Relaxed structures from a DFT study of In on Al's site near the interface of amorphous Al2O3 on amorphous InGa3Zn2O8

They can include metastable forms and reference structures, such as a clean host or a free molecule. Learned potentials proposed many of the starting structures, and made any amorphous part.

A periodic cell (Al51Ga30In11O158Zn20, charge +1, net moment 1 μB), relaxed in r2SCAN:
270
Lattice="11 0 0 0 11 0 0 0 25.3497" pbc="T T T"
O 7.94 9.538 0.239
Ga 8.33 3.992 0.305
O 0.226 9.976 0.315
In 2.51 4.016 0.497
Ga 5.444 5.681 0.637
Zn 3.541 0.677 0.676
Zn 7.693 0.459 0.852
O 5.796 7.515 1.043
Ga 9.586 9.129 1.014
O 3.617 5.703 1.073
Ga 3.19 7.536 1.154
O 5.475 2.956 1.281
O 8.985 5.463 1.271
In 10.969 6.202 1.261
O 1.365 7.82 1.262
O 8.892 2.788 1.622
O 3.03 2.337 1.684
O 3.259 10.08 1.701
Zn 10.858 2.863 1.776
O 0.372 0.975 1.865
Zn 1.377 10.016 1.971
O 6.279 0.253 2.196
O 8.986 10.584 2.23
O 0.846 4.451 2.292
O 9.835 7.814 2.374
O 5.934 5.496 2.614
Ga 5.998 1.949 2.724
O 3.871 7.877 2.843
Zn 8.306 6.409 2.854
Ga 5.622 7.277 3.17
Ga 10.254 0.389 3.299
Zn 8.653 3.652 3.306
O 7.295 7.946 3.398
Ga 2.809 2.019 3.482
Ga 3.824 9.831 3.453
In 7.288 9.974 3.556
O 0.353 9.851 3.67
Zn 4.822 4.566 3.815
O 4.625 2.494 3.916
O 0.995 6.716 3.87
O 2.786 0.316 4.048
O 7.258 2.412 3.961
Ga 10.749 8.066 3.975
Ga 1.291 4.815 4.07
O 9.979 1.939 4.304
O 8.722 5.198 4.347
Zn 2.845 7.114 4.449
O 5.384 9.841 4.424
O 1.719 2.934 4.581
O 3.134 5.151 4.646
O 8.706 10.721 4.955
O 5.061 7.223 5.075
O 2.93 8.935 5.09
Zn 1.604 10.356 5.176
Ga 8.303 1.545 5.27
Ga 5.483 2.469 5.606
O 5.915 4.27 5.575
O 10.075 8.003 5.656
O 0.547 4.72 5.823
Zn 10.693 2.956 5.894
Ga 4.633 8.863 5.965
O 6.654 1.162 6.158
In 7.814 5.001 6.251
Zn 4.828 5.864 6.35
O 8.755 2.882 6.543
In 2.454 3.871 6.526
Zn 10.765 6.334 6.607
In 9.144 9.568 6.708
O 0.544 10.315 6.725
O 4.038 2.434 6.756
O 4.545 10.457 7.007
O 7.099 9.164 7.179
O 0.957 2.472 7.442
O 1.382 7.055 7.44
Ga 6.32 10.806 7.421
O 9.219 5.744 7.515
O 6.326 6.025 7.607
O 3.682 5.098 7.72
Zn 1.514 0.606 7.764
O 4.242 8.049 7.776
Ga 0.877 8.738 7.762
O 8.841 0.242 8.098
Ga 4.442 1.91 8.466
In 8.031 2.215 8.508
O 10.14 8.829 8.474
O 6.125 1.171 8.727
Zn 2.916 6.711 8.684
Ga 3.871 9.777 8.672
In 6.202 7.823 8.752
O 3.139 0.733 8.895
Ga 5.436 4.836 8.896
O 2.043 9.511 8.905
O 7.123 4.015 9.042
Ga 0.374 2.743 9.211
Zn 8.785 5.123 9.266
O 9.655 3.226 9.543
O 5.518 9.705 9.609
O 0.252 0.88 9.722
O 4.51 3.304 9.652
O 1.624 3.966 9.801
Ga 9.595 10.935 9.797
O 4.87 6.304 9.932
Ga 9.52 7.899 9.916
O 7.791 7.327 9.973
Zn 1.907 0.023 10.351
O 10.056 6.226 10.415
Zn 6.316 0.227 10.569
O 8.217 1.008 10.575
O 2.113 6.929 10.588
Ga 3.089 3.351 10.801
O 9.807 9.471 10.986
In 0.769 5.402 11.173
O 3.03 9.802 11.294
O 2.468 1.751 11.484
In 9.178 2.595 11.663
Zn 7.884 6.296 11.712
Ga 4.465 6.35 11.73
Ga 2.216 8.292 11.851
O 5.327 1.035 12.035
O 0.036 3.524 12.034
O 3.54 4.675 12.023
O 8.214 4.442 12.117
O 6.108 6.872 12.395
Zn 3.681 0.187 12.481
Ga 1.075 1.561 12.737
O 10.302 1.062 12.799
Ga 9.878 9.098 12.831
O 3.515 7.461 12.93
O 8.538 7.811 12.972
O 0.666 8.34 12.977
O 0.693 5.652 13.284
O 1.971 0.06 13.447
Ga 6.197 1.876 13.371
Ga 6.766 8.23 13.491
O 8.04 2.109 13.61
O 5.995 3.682 13.658
Zn 4.104 4.116 13.742
O 6.597 10.022 13.732
Al 0.182 4.06 13.793
Al 7.851 4.073 13.804
O 1.396 2.786 14.021
Al 0.749 7.077 14.258
O 9.736 10.025 14.415
Ga 9.475 0.942 14.553
O 9.575 4.009 14.551
Al 3.768 7.488 14.74
O 7.53 5.582 14.781
O 4.218 5.697 14.991
O 5.78 7.604 15.049
O 5.547 1.356 15.084
O 3.39 9.281 15.053
Al 2.034 10.472 15.072
O 2.133 6.819 15.27
O 10.383 7.306 15.316
Al 6.514 10.842 15.26
O 3.33 3.426 15.502
Al 5.896 5.778 15.576
Al 8.823 6.508 15.665
Al 1.543 2.497 15.792
O 8.104 0.358 15.883
O 10.608 1.888 15.877
O 0.86 4.287 15.871
Al 2.562 5.131 15.851
Al 9.983 9.016 15.925
O 2.359 0.926 16.018
O 8.296 8.216 16.05
O 0.728 9.671 16.003
Al 4.846 2.692 16.127
Al 9.94 3.583 16.329
O 5.88 4.118 16.444
O 5.777 9.816 16.466
Al 6.609 8.214 16.668
Al 4.114 9.353 16.673
O 8.218 2.871 16.885
O 9.109 5.203 16.875
O 6.76 6.369 17.133
O 4.169 7.661 17.058
Al 7.441 4.426 17.239
Al 8.081 1.217 17.429
O 4.414 1.939 17.624
O 2.679 5.293 17.605
O 1.663 2.561 17.748
Al 1.25 9.641 17.716
O 3.022 10.189 17.662
Al 2.792 1.022 17.88
Al 2.957 6.974 18.13
O 10.261 9.137 18.057
O 10.449 3.484 18.172
O 1.505 7.975 18.17
O 6.649 0.627 18.307
Al 1.306 4.326 18.358
O 6.904 8.559 18.403
O 9.446 0.804 18.482
Al 0.03 1.792 18.489
O 1.02 0.202 18.555
O 0.256 5.764 18.587
Al 7.35 6.872 18.836
Al 9.596 5.071 18.881
Al 10.851 7.486 18.854
O 7.674 4.734 18.968
O 9.091 6.88 19.024
Al 5.226 1.567 19.17
Al 6.488 10.092 19.316
Al 9.52 10.227 19.348
O 3.511 0.942 19.642
O 3.507 6.8 19.796
O 4.934 9.328 19.866
O 6.063 6.379 20.006
O 5.993 2.94 20.081
O 1.952 4.216 20.109
O 0.565 1.884 20.199
Al 6.431 4.642 20.308
O 8.006 9.953 20.25
Al 1.095 0.144 20.45
O 5.818 0.513 20.608
O 9.925 4.77 20.622
O 0.242 7.679 20.583
Al 4.939 7.725 20.642
O 2.262 9.737 20.629
Al 3.91 10.54 20.697
O 10.525 10.354 20.751
Al 2.945 5.503 20.866
Al 1.27 3.025 21.281
Al 10.951 6.088 21.387
Al 6.615 1.896 21.478
O 4.4 4.786 21.585
Al 1.8 8.182 21.558
O 7.417 4.705 21.792
O 6.466 8.143 21.787
O 1.703 6.251 21.876
Al 7.666 9.457 21.928
O 8.33 2.248 21.995
O 3.71 8.003 22.006
Al 9.14 4.066 22.136
O 1.107 0.417 22.241
O 2.7 2.521 22.29
O 0.115 3.643 22.444
O 3.983 10.946 22.495
Al 10.704 10.222 22.574
Al 4.157 3.459 22.715
O 9.801 6.174 22.697
O 9.196 9.081 22.718
O 5.652 2.497 22.84
In 6.637 6.227 22.849
O 7.123 10.978 22.853
Al 2.544 0.872 23.059
O 0.881 8.86 23.05
Al 8.436 1.223 23.47
Al 9.36 7.548 23.627
Al 5.424 10.841 23.572
Al 4.216 7.954 23.678
O 10.01 0.477 23.855
O 9.215 3.939 24.026
O 5.024 6.437 24.073
Al 10.989 3.927 24.15
O 7.734 7.254 24.248
O 5.457 9.174 24.168
O 4.042 3.531 24.466
O 2.083 0.612 24.705
O 2.875 8.201 24.75
O 7.52 1.849 24.848
Al 5.709 2.622 24.786
Al 1.059 8.502 24.84
O 5.059 0.914 24.88
O 0.934 5.16 24.968
O 10.356 7.748 25.046
Al 0.376 0.791 25.247
O 0.418 2.595 25.196
O 6.559 4.374 25.155
Al 6.71 8.375 25.181

A periodic cell (Al51Ga30In11O158Zn20, charge +2), relaxed in HSE06:
270
Lattice="11 0 0 0 11 0 0 0 25.3497" pbc="T T T"
Al 6.741 8.393 0.087
Ga 8.27 3.903 0.186
O 5.417 6.983 0.212
O 7.976 9.657 0.171
O 0.271 9.944 0.313
In 2.392 3.841 0.465
Zn 3.581 0.738 0.701
Zn 7.745 0.571 0.824
Ga 5.388 5.043 0.927
Ga 9.588 9.162 0.956
Ga 3.113 7.229 1.076
O 5.754 3.173 1.237
O 3.559 5.423 1.176
O 8.89 5.395 1.213
In 10.867 6.135 1.244
O 1.322 7.656 1.24
O 8.842 2.788 1.594
O 2.932 2.297 1.726
O 3.258 10.158 1.742
O 0.339 0.941 1.849
Zn 10.791 2.807 1.779
Zn 1.393 10.05 1.946
O 6.848 8.157 2.121
O 6.301 0.414 2.169
O 9.022 10.604 2.196
O 0.668 4.429 2.34
O 9.661 7.857 2.386
Zn 8.098 6.512 2.607
Ga 6.017 2.115 2.67
O 5.915 5.651 2.664
O 3.823 7.789 2.694
Zn 8.532 3.848 3.175
Ga 10.271 0.356 3.323
Ga 5.526 7.431 3.284
In 7.302 9.998 3.303
Ga 3.836 9.851 3.428
Ga 2.835 2.02 3.51
O 0.382 9.82 3.663
O 7.28 2.534 3.932
O 4.636 2.595 3.871
Zn 4.79 4.673 3.913
O 0.855 6.705 3.862
Ga 10.646 8.071 3.949
Ga 1.227 4.791 4.066
O 2.932 0.337 4.171
O 8.485 5.421 4.213
O 5.494 9.466 4.166
Zn 2.684 7.138 4.285
O 10.004 1.844 4.379
O 1.762 2.963 4.597
O 3.067 5.254 4.617
O 8.595 10.668 4.855
O 3.038 8.875 4.99
O 5.307 7.151 5.121
Ga 8.258 1.548 5.186
Zn 1.675 10.292 5.165
Ga 5.447 2.486 5.579
O 5.864 4.288 5.598
O 9.961 8.03 5.622
O 0.461 4.706 5.792
O 6.582 1.114 6.007
Zn 10.607 2.95 5.953
Ga 4.693 8.753 5.958
In 7.75 5.054 6.167
Zn 4.76 5.853 6.44
O 8.652 2.896 6.496
In 2.383 3.873 6.523
Zn 10.715 6.355 6.572
O 4.013 2.464 6.732
In 9.077 9.592 6.666
O 0.593 10.306 6.694
O 4.549 10.393 6.873
O 7.056 9.16 7.149
Ga 6.295 10.821 7.349
O 9.152 5.73 7.438
O 1.275 7.105 7.447
O 0.924 2.503 7.457
O 3.527 5.122 7.701
O 6.287 5.976 7.665
O 4.24 8.007 7.728
Zn 1.469 0.64 7.757
Ga 0.825 8.787 7.807
O 8.83 0.273 8.02
Ga 4.425 1.94 8.433
In 8.042 2.234 8.492
O 10.081 8.938 8.499
O 6.119 1.197 8.633
Ga 3.863 9.78 8.572
Zn 2.815 6.704 8.678
O 3.159 0.709 8.821
In 6.177 7.817 8.77
O 2.069 9.48 8.914
Ga 5.51 4.832 9.011
O 7.156 3.996 9.168
Zn 8.809 5.124 9.218
Ga 0.388 2.744 9.251
O 9.664 3.215 9.518
O 5.494 9.735 9.52
O 4.488 3.32 9.627
O 0.279 0.855 9.655
Ga 9.616 10.905 9.716
O 1.629 3.973 9.828
Ga 9.488 7.936 9.935
O 4.881 6.305 9.965
O 7.773 7.344 9.975
Zn 1.961 0.035 10.34
O 10.065 6.253 10.332
Zn 6.311 0.25 10.517
O 8.242 0.993 10.509
O 2.095 6.927 10.597
Ga 3.093 3.369 10.825
O 9.812 9.488 10.995
In 0.736 5.427 11.152
O 3.011 9.8 11.336
O 2.464 1.759 11.491
In 9.162 2.566 11.651
Zn 7.881 6.295 11.739
Ga 4.489 6.347 11.765
Ga 2.222 8.278 11.874
O 5.362 1.022 12.032
O 0.014 3.527 11.958
O 3.599 4.661 12.043
O 8.266 4.444 12.15
O 6.12 6.886 12.419
Zn 3.727 0.151 12.508
O 10.346 1.106 12.83
Ga 1.13 1.557 12.81
Ga 9.895 9.095 12.841
O 3.52 7.446 12.945
O 8.544 7.829 12.959
O 0.672 8.319 12.991
O 0.641 5.64 13.267
Ga 6.222 1.863 13.384
O 2.034 0.088 13.51
Ga 6.787 8.237 13.522
O 8.066 2.094 13.598
O 6.035 3.669 13.666
Al 0.107 4.037 13.673
Zn 4.155 4.13 13.779
Al 7.877 4.063 13.828
O 6.603 10.026 13.761
O 1.352 2.855 14.065
Al 0.746 7.045 14.268
O 9.768 10.03 14.418
Ga 9.502 0.948 14.576
O 9.606 3.986 14.582
O 7.562 5.574 14.807
Al 3.772 7.465 14.76
O 4.256 5.697 15.03
O 5.569 1.361 15.095
O 5.808 7.603 15.073
O 3.394 9.252 15.078
Al 2.06 10.468 15.126
O 2.141 6.763 15.257
O 10.389 7.297 15.328
Al 6.534 10.847 15.287
O 3.356 3.422 15.517
Al 5.932 5.782 15.612
Al 8.83 6.508 15.72
Al 1.542 2.5 15.843
O 8.127 0.359 15.899
O 10.632 1.876 15.901
Al 2.605 5.117 15.913
Al 10.007 9.011 15.922
O 2.373 0.933 16.047
O 0.742 9.662 16.031
O 0.922 4.261 16.12
O 8.321 8.229 16.062
Al 4.869 2.69 16.156
Al 9.986 3.567 16.372
O 5.915 4.115 16.467
O 5.787 9.821 16.481
Al 6.632 8.228 16.68
Al 4.132 9.335 16.689
O 8.252 2.851 16.905
O 9.145 5.183 16.894
O 6.818 6.378 17.143
O 4.202 7.654 17.095
Al 7.483 4.403 17.252
Al 8.119 1.201 17.457
O 4.437 1.929 17.648
O 2.755 5.304 17.659
Al 1.26 9.621 17.747
O 3.034 10.177 17.665
O 1.685 2.513 17.814
Al 2.813 1.005 17.913
O 10.296 9.119 18.093
O 10.456 3.454 18.227
Al 3.011 6.975 18.196
O 1.546 7.962 18.208
O 6.683 0.625 18.345
Al 1.318 4.321 18.292
O 6.931 8.578 18.409
O 9.47 0.77 18.519
Al 0.059 1.771 18.544
O 1.044 0.17 18.602
O 0.279 5.753 18.603
Al 7.383 6.897 18.84
Al 9.627 5.063 18.895
Al 10.882 7.471 18.869
O 7.723 4.71 18.976
O 9.118 6.872 19.027
Al 5.248 1.57 19.191
Al 6.521 10.092 19.355
Al 9.536 10.192 19.388
O 3.557 0.903 19.667
O 3.541 6.811 19.875
O 6.111 6.388 20.007
O 5.017 9.302 19.986
O 5.976 2.988 20.103
O 1.984 4.215 20.114
O 0.595 1.848 20.25
Al 6.516 4.673 20.308
O 8.017 9.895 20.308
Al 1.117 0.113 20.484
O 5.85 0.542 20.638
O 9.927 4.793 20.649
O 0.246 7.686 20.599
O 2.301 9.723 20.675
Al 3.953 10.516 20.741
Al 4.999 7.682 20.751
O 10.541 10.339 20.787
Al 2.933 5.506 20.908
Al 1.312 3.029 21.269
Al 10.928 6.116 21.42
Al 6.612 1.942 21.472
Al 1.808 8.162 21.576
O 4.352 4.864 21.75
O 7.434 4.701 21.822
O 1.683 6.26 21.9
O 8.339 2.231 21.969
O 6.457 8.051 21.968
Al 7.645 9.399 21.987
Al 9.155 4.02 22.105
O 3.717 8.018 22.074
O 1.135 0.362 22.283
O 2.718 2.491 22.314
O 0.146 3.631 22.427
Al 10.721 10.187 22.591
O 4.034 10.896 22.574
Al 4.146 3.454 22.749
O 9.782 6.212 22.735
O 5.641 2.49 22.845
O 9.2 9.085 22.751
O 7.147 10.956 22.893
Al 2.57 0.842 23.072
In 6.737 6.056 23.143
O 0.882 8.82 23.081
Al 8.463 1.197 23.428
Al 9.332 7.574 23.665
Al 4.2 8.23 23.713
Al 5.492 10.893 23.655
O 10.033 0.473 23.871
O 9.244 3.92 23.974
Al 10.995 3.914 24.119
O 4.977 6.665 24.213
O 7.742 7.315 24.398
O 5.474 9.271 24.395
O 4.059 3.545 24.507
O 2.121 0.629 24.725
O 7.571 1.931 24.784
Al 5.758 2.668 24.755
O 6.592 4.529 24.815
O 2.858 8.183 24.807
O 5.122 0.986 24.942
Al 1.047 8.443 24.858
O 0.91 5.126 24.987
O 10.326 7.75 25.084
Al 0.403 0.774 25.228
O 0.441 2.589 25.19

A periodic cell (Al51Ga30In11O158Zn20, charge +1, net moment 1 μB), relaxed in HSE06:
270
Lattice="11 0 0 0 11 0 0 0 25.3497" pbc="T T T"
Ga 8.306 4.006 0.242
O 7.855 9.467 0.273
O 0.234 9.923 0.331
In 2.451 3.893 0.466
O 5.519 7.179 0.527
Zn 3.531 0.703 0.698
Zn 7.59 0.404 0.804
Ga 5.451 5.184 0.926
Ga 3.31 7.338 1.032
Ga 9.546 9.112 0.986
O 3.61 5.486 1.143
O 8.916 5.513 1.194
In 10.935 6.181 1.239
O 1.438 7.71 1.222
O 5.732 3.18 1.252
O 8.876 2.877 1.609
O 2.92 2.303 1.709
Zn 10.827 2.863 1.735
O 0.303 0.986 1.804
O 3.243 10.14 1.776
Zn 1.401 9.746 1.938
O 6.25 0.356 2.226
O 8.959 10.569 2.202
O 0.717 4.471 2.334
O 9.826 7.818 2.359
Ga 5.996 2.09 2.657
O 5.921 5.561 2.74
Zn 8.256 6.465 2.783
O 3.91 7.824 2.751
O 7.141 8.046 2.93
Ga 10.262 0.38 3.222
Zn 8.574 3.731 3.276
Ga 5.568 7.306 3.386
Ga 2.793 2.018 3.49
Ga 3.831 9.89 3.478
In 7.258 10.015 3.498
O 0.354 9.837 3.638
O 4.612 2.554 3.883
Zn 4.751 4.588 3.899
O 0.908 6.726 3.892
O 7.242 2.46 3.965
Ga 10.682 8.081 3.984
Ga 1.233 4.819 4.08
O 2.858 0.36 4.179
O 9.977 1.857 4.322
O 8.609 5.288 4.315
Zn 2.755 7.14 4.306
O 5.4 9.716 4.401
O 1.729 2.967 4.593
O 3.076 5.226 4.652
O 2.944 8.906 5.026
O 8.613 10.685 4.958
Ga 8.275 1.534 5.231
O 5.148 7.209 5.189
Zn 1.594 10.331 5.151
Ga 5.456 2.467 5.579
O 5.875 4.274 5.613
O 9.98 8.022 5.645
O 0.487 4.709 5.82
Zn 10.659 2.928 5.898
Ga 4.588 8.836 5.994
O 6.608 1.146 6.107
In 7.772 4.996 6.235
Zn 4.771 5.838 6.435
O 8.708 2.873 6.522
In 2.404 3.868 6.527
Zn 10.72 6.346 6.595
O 4.023 2.455 6.747
In 9.1 9.587 6.72
O 0.557 10.304 6.717
O 4.516 10.434 6.994
O 7.078 9.178 7.229
Ga 6.284 10.817 7.384
O 0.938 2.478 7.455
O 9.166 5.734 7.485
O 1.302 7.083 7.464
O 3.573 5.096 7.737
O 6.289 5.998 7.665
Zn 1.492 0.61 7.774
O 4.209 8.04 7.793
Ga 0.838 8.765 7.8
O 8.858 0.267 8.095
Ga 4.431 1.925 8.448
In 8.038 2.216 8.51
O 10.098 8.865 8.492
O 6.117 1.175 8.694
Zn 2.84 6.699 8.691
Ga 3.854 9.781 8.678
In 6.171 7.825 8.778
O 3.143 0.735 8.882
O 2.031 9.523 8.92
Ga 5.469 4.83 8.976
O 7.135 3.993 9.097
Ga 0.378 2.741 9.23
Zn 8.795 5.116 9.249
O 9.66 3.221 9.545
O 4.492 3.308 9.645
O 5.484 9.708 9.617
O 0.259 0.878 9.716
O 1.609 3.964 9.842
Ga 9.6 10.941 9.796
Ga 9.485 7.919 9.932
O 4.875 6.297 9.972
O 7.766 7.342 9.989
Zn 1.929 0.042 10.363
O 10.04 6.243 10.396
Zn 6.31 0.243 10.555
O 8.227 1.018 10.569
O 2.082 6.918 10.607
Ga 3.085 3.36 10.82
O 9.796 9.481 11.001
In 0.726 5.408 11.184
O 3.01 9.793 11.319
O 2.469 1.752 11.497
In 9.185 2.598 11.676
Zn 7.878 6.3 11.736
Ga 4.48 6.345 11.767
Ga 2.216 8.275 11.869
O 0.023 3.541 12.044
O 3.586 4.66 12.041
O 5.348 1.025 12.057
O 8.221 4.441 12.136
O 6.112 6.883 12.427
Zn 3.706 0.157 12.498
O 10.327 1.08 12.816
Ga 1.105 1.546 12.777
Ga 9.888 9.096 12.846
O 3.517 7.453 12.949
O 8.541 7.824 12.981
O 0.667 8.33 12.989
O 0.69 5.652 13.289
Ga 6.22 1.866 13.392
O 2.006 0.063 13.486
Ga 6.779 8.238 13.516
O 8.061 2.099 13.611
O 6.024 3.669 13.686
Al 0.191 4.057 13.797
Zn 4.14 4.12 13.767
Al 7.871 4.066 13.821
O 6.602 10.025 13.763
O 1.415 2.798 14.03
Al 0.756 7.068 14.271
O 9.762 10.032 14.424
Ga 9.494 0.949 14.565
O 9.592 3.995 14.56
O 7.553 5.576 14.803
Al 3.775 7.481 14.766
O 4.241 5.701 15.013
O 5.567 1.361 15.104
O 5.804 7.605 15.072
O 3.408 9.273 15.073
Al 2.062 10.472 15.109
O 2.143 6.803 15.274
O 10.392 7.309 15.325
Al 6.529 10.846 15.287
O 3.354 3.43 15.517
Al 5.919 5.784 15.598
Al 8.832 6.518 15.691
Al 1.564 2.505 15.804
O 8.121 0.365 15.89
O 10.633 1.888 15.884
O 0.881 4.285 15.881
Al 2.58 5.128 15.87
Al 10.009 9.02 15.927
O 2.379 0.936 16.035
O 0.749 9.667 16.02
Al 4.87 2.701 16.147
O 8.32 8.231 16.057
Al 9.972 3.582 16.334
O 5.906 4.126 16.464
O 5.789 9.816 16.484
Al 6.636 8.224 16.675
Al 4.131 9.341 16.692
O 8.249 2.872 16.881
O 9.149 5.202 16.874
O 6.81 6.377 17.135
O 4.178 7.649 17.064
Al 7.482 4.428 17.228
Al 8.105 1.224 17.435
O 4.435 1.948 17.64
O 2.698 5.293 17.62
Al 1.266 9.638 17.735
O 3.032 10.19 17.659
O 1.687 2.564 17.76
Al 2.814 1.025 17.892
O 10.289 9.137 18.068
O 10.479 3.486 18.174
Al 2.988 6.965 18.161
O 1.536 7.974 18.195
O 6.673 0.64 18.315
Al 1.334 4.323 18.377
O 6.927 8.569 18.405
O 9.467 0.801 18.483
Al 0.052 1.792 18.485
O 1.037 0.207 18.558
O 0.289 5.763 18.603
Al 7.382 6.893 18.837
Al 9.628 5.072 18.87
Al 10.875 7.485 18.856
O 7.734 4.709 18.954
O 9.12 6.878 19.006
Al 5.249 1.575 19.184
Al 6.502 10.103 19.327
Al 9.527 10.224 19.352
O 3.542 0.935 19.646
O 3.566 6.774 19.814
O 4.949 9.333 19.856
O 6.108 6.368 19.983
O 6.007 2.967 20.096
O 1.992 4.215 20.127
O 0.586 1.888 20.196
Al 6.524 4.657 20.286
O 8.017 9.943 20.256
Al 1.085 0.15 20.453
O 5.853 0.528 20.612
O 9.954 4.774 20.61
O 0.241 7.684 20.584
O 2.248 9.757 20.616
Al 5.009 7.728 20.673
Al 3.907 10.518 20.693
O 10.524 10.359 20.755
Al 2.977 5.506 20.898
Al 1.299 3.021 21.276
Al 10.976 6.085 21.376
Al 6.644 1.909 21.472
Al 1.793 8.193 21.537
O 4.385 4.796 21.697
O 7.464 4.696 21.783
O 6.428 8.154 21.813
O 1.717 6.271 21.864
Al 7.643 9.429 21.93
O 8.357 2.241 21.987
O 3.676 8.085 21.953
Al 9.187 4.058 22.115
O 1.093 0.41 22.244
O 2.7 2.495 22.309
O 0.139 3.642 22.424
O 3.991 10.951 22.499
Al 10.698 10.21 22.574
Al 4.159 3.409 22.739
O 9.852 6.145 22.706
O 9.194 9.075 22.707
O 5.658 2.447 22.847
O 7.151 10.983 22.861
O 0.876 8.85 23.044
Al 2.531 0.844 23.059
In 6.612 5.915 23.123
Al 8.461 1.223 23.46
Al 9.362 7.532 23.585
Al 4.184 8.131 23.603
Al 5.451 10.927 23.563
O 10.017 0.452 23.877
O 4.831 6.511 23.916
O 9.244 3.903 24
Al 0.006 3.915 24.127
O 7.724 7.259 24.17
O 5.447 9.253 24.171
O 4.068 3.496 24.488
O 2.095 0.567 24.704
O 2.879 8.22 24.738
O 7.547 1.855 24.839
Al 5.754 2.635 24.812
Al 1.062 8.462 24.822
O 5.099 0.933 24.937
O 6.612 4.529 24.85
O 0.931 5.131 24.982
O 10.339 7.737 25.03
Al 6.663 8.317 25.092
O 0.477 2.582 25.158
Al 0.396 0.759 25.269
